Computed values

| Compound | Space group | Case | Functional | Frequency below which heat is carried in 100 nm grains (50%) [cm-1] | Frequency below which heat is carried in 100 nm grains (90%) [cm-1] |
|---|---|---|---|---|---|
| Sc2SiO5 | I41/amd, No. 141 | at a temperature of 600 K | r2SCAN | 140 | 368 |
| Rb2W3O9(TeO3) | P31c, No. 159 | at a temperature of 300 K | r2SCAN | 64 | 329 |
| PON | I212121 | at 300 K | r2SCAN | 167 | 358 |
| GaGeSe3 | P-31m | at 300 K | r²SCAN+rVV10 | 45 | 96 |
| Ca3Si9B36C | R3m, No. 160 | at a temperature of 600 K | r2SCAN | 128 | 314 |
| PbFCl-type BaHBr | - | at a temperature of 300 K | r²SCAN+rVV10 | 63 | 101 |
| MnGeS3 | P21/c, No. 14 | at a temperature of 300 K | r²SCAN+rVV10 | 45 | 164 |
| Ca3UO6 | R-3, No. 148 | at a temperature of 300 K | r2SCAN | 69 | 246 |
| PdIn6Ga2O8 | Fm-3m | at 600 K | r2SCAN | 63 | 140 |
| CuZnRhF6 | P42nm, No. 102 | at a temperature of 300 K | r2SCAN | 61 | 161 |
| KNdGeS4 | P21 | at 300 K | r²SCAN+rVV10 | 38 | 158 |
| Cr2Te2BrCl | Pmm2 | at 600 K | r²SCAN+rVV10 | 58 | 108 |
| LiYF4 | I41/a, No. 88 | at a temperature of 300 K | r2SCAN | 76 | 268 |
| cubic BaSnO3 | - | at a temperature of 600 K | r2SCAN | 134 | 310 |
| CoPtF6 | R-3, No. 148 | at a temperature of 600 K | r²SCAN+U | 62 | 182 |
| ScCr2VO6 | R3, No. 146 | at a temperature of 300 K | r²SCAN+U | 136 | 283 |